DFT results

* LaMgZnNbN4 in P1: DFT-r2SCAN formation energy -1.10 eV atom⁻¹
* BaGa2O6Sn in P63/m: DFT-HSE06 computed band gap E_g 4.80 eV